With r2SCAN, we obtain for Ca2PaP3 [C2/m] an electrons per atom (filled shells, Pa 6d) of 3.0, an electrons per atom (filled shells, Pa 5f) of 1.6, a band centre from the valence band top (filled shells, Pa 5f) of -0.58 eV, an electrons per atom (filled shells, P 3p) of 4.2 and a band centre from the valence band top (filled shells, P 3p) of -1.19 eV.